Simulation summary

formula & symmetry & theory & D(E) averaged from about 0.4 eV below to about 0.4 eV above EF [states/eV per atom] \\
\hline
HfTiN2 & C2/m & r2SCAN meta-GGA & 0.391 \\